According to PBEsol on HSE06 geometries, a Co_{Si} center in diamond cubic Si (charge 0, spin 1/2, about C3v symmetry, nucleus: Co with 4 Si at 2.31 to 2.33 Å, part of the defect and with the most spin) (remark: transition-metal guests' couplings missed their lab check; not fully relaxed; another electronic state than HSE06's; may be spin-contaminated; the orbital term is left out, and may be large) has a one-third of the trace of the ⁵⁹Co hyperfine tensor of -20.4 MHz and an anisotropic ⁵⁹Co hyperfine parameter b (A∥ = a + 2b) of 76.4 MHz.